{"compound": "Lu2O2Se", "space_group": "P-3m1", "system": "temperature: 300, carriers: electrons, doping: 19", "method": "AMSET in r2SCAN with spin-orbit coupling", "electron mobility at room temperature (AMSET) [cm²/Vs]": 64, "n-type Seebeck coefficient S (10¹⁹ cm⁻³, 300 K, AMSET) [uV/K]": -205, "peak n-type thermoelectric power factor S²σ at room temperature from AMSET [μW/(cm K²)]": 15.3}